{"compound": "copper (Cu)", "space_group": "Fm-3m, No. 225", "system": "+1.5% biaxial strain in the (110) plane", "method": "MN12-L", "density of states within about 0.2 eV of the Fermi level [states/eV per atom]": 0.287, "mean Fermi velocity [10⁵ m/s]": 11.42}